Simulation summary

Within r2SCAN+rVV10, the reaction RuO4 → RuO3* + O* at a full inhibitor layer of hexafluoroacetylacetone (enol) (bound by Hhfac → C5HO2F6* + ½ H2; 2.7 per nm²) on bare Cu(111) surface (1.48 nm² supercell) (remark: not checked against measurements; an unconfirmed saddle; the inhibitors move aside, over an unknown barrier) is found to have a saddle-point energy relative to the isolated reactants of -2.79 eV, a barrier height measured from the adsorbed state of 0.95 eV and a transition-state destabilization by the inhibitor (positive if raised), inhibited minus uninhibited surface at their respective best sites of 0.02 eV.
the gas-phase dissociative electron attachment e⁻ + HfCl3(OtBu) → HfCl2(OtBu) + Cl⁻ was studied in B2GP-PLYP-D3(BJ)//ωB97X-D3(BJ) (remark: not checked against measurements), where its thermochemical threshold at 0 K equals 1.84 eV.
An O atom (bonded to 3 Ga; to 2 Ga and 1 Zn without the defect; 2.08 Å from the defect) at an O vacancy (charge +2; the missing O was bonded to 2 Ga and 1 Zn; nearest metals Ga at 2.0 Å, Zn at 2.4 Å, Ga at 2.9 Å, Ga at 3.0 Å and Ga at 3.1 Å) in amorphous Ga-Zn-O with Ga:Zn = 5:1 was studied in LAK on r2SCAN geometries (remark: such values missed their lab check; a learned potential made the glass; includes a lasting rearrangement of the glass), where its NQCC C_Q for ¹⁷O equals 6.53 MHz.
the gas-phase ion-pair formation e⁻ + HfCl2(OiPr) → HfCl2⁻ + OiPr⁺ (rearranged) + e⁻ was studied in ωB97M-V//ωB97X-D3(BJ) (remark: not checked against measurements), where its thermochemical threshold at 0 K equals 9.49 eV.